Simulation summary

Crystal & Case & Method & Remark & Result \\
\hline
a-Si$_{3}$N$_{4}$ with an areal density of 4.3 per nm² for NH$_{2}$ and 4.3 per nm² for NH & reaction N-H* + SiH4 → N-SiH3* + H2, 10 Pa gas pressure, 1.16 nm² cell & transition-state theory on optB88-vdW//r2SCAN+rVV10 & not checked against measurements; its edge-sharing tetrahedra may be unusually reactive; one patch of a glass that a learned potential made; the slab has a lower form & k$_{B}$ T² d ln k$_{des}$/dT for the gaseous product at 250 °C 0.02 eV; log10[k$_{des}$(product) (s⁻¹)] at 250 °C 12.4 \\
cleavage of the Al–O bond by H$_{2}$O$_{2}$ (O–O bond retained) in water for the Al(OH)$_{2}$(H$_{2}$O)-OAl(OH)$_{2}$(H$_{2}$O) cluster model of Al$_{2}$O$_{3}$ & 3 additional explicit water molecules, 1 M etchant, pathway in which the metal first binds the incoming group & DLPNO-CCSD(T)/CBS//B3LYP-D4 plus ωB97M-V/SMD solvation & this method missed its lab check; the metal has fewer neighbors than in many solids, so may react far more easily than its film; the metal may hold too few waters; ωB97M-V's barriers on metals are below measured ones; forms with a further bridge, which can be much lower, were left out & ΔG‡(25 °C, largest rise from reactants or any earlier minimum) 62.5 kJ/mol; log10(k$_{Eyring}$/s⁻¹) per bond at 25 °C with 1 mol/L etchant 1.8 \\